[DFT (r2SCAN)] carbon (Fd-3m), uniaxial tension along [111] superimposed on a constant hydrostatic pressure of 4 GPa, other stress components relaxed, stress and strain relative to the hydrostatic state (remark: not checked against measurements): tensile σ_ideal (first true-stress peak) = 90.4 GPa, ε_eng at peak tensile stress = 12.5 %
[HSE06 on r2SCAN geometries] amorphous InGaZnO_x (In/Ga/Zn molar ratio 3/2/1), O atom (bonded to 3 In and 1 Zn; 3.88 Å from the defect) at an O vacancy holding one H (charge -1; as H on metal; the missing O was bonded to 2 In and 2 Ga; nearest metals Ga at 2.0 Å, In at 2.1 Å, In at 2.2 Å, Ga at 2.2 Å and In at 3.5 Å) (remark: such values missed their lab check; a learned potential made the glass; metals trap two of the electrons, and in HSE06 such forms are almost never as stable as charge +1): ¹⁷O NMR quadrupolar coupling parameter C_Q = 3.98 MHz
[HSE06-D3(BJ)//r2SCAN+rVV10] α-cristobalite SiO2(101) at a hydroxyl coverage of 4.9 nm⁻² (one OH per silanol Si), reaction O-InMe2* + H → O-InMe(CH2)* + H2 (hydrogen abstraction by a radical; following O-H* + InMe3 → O-InMe2* + CH4; the grafted In is bonded to one O and one OH of the surface), in-plane supercell area of 1.63 nm² (remark: not checked against measurements; no other adsorption site was searched): E_ads before reaction (negative = bound) = 0.02 eV
[HSE06-D3(BJ)//r2SCAN+rVV10] H-covered Si(110) with one adatom bound to each topmost Si, etch step (*Si)(*SiH)2SiH + H2O(g) → (*SiH)2SiH(OH) + *SiH (H2O breaking the Si-Si back bond), simulation cell of 1.25 nm² (remark: its k-points omit Γ, so the gap may be too wide): calculated E_gap (thin slab, incl. surface states, before reaction) = 2.51 eV, energy of the highest occupied state of the initial slab, referenced to vacuum = -5.54 eV, LUMO level of the slab before the etch step (E_vac = 0) = -3.03 eV, calculated electronic band gap of the thin slab in the transition structure, with surface states included = 2.36 eV, calculated HOMO–LUMO gap of the thin slab with the reaction products adsorbed, including surface states = 2.55 eV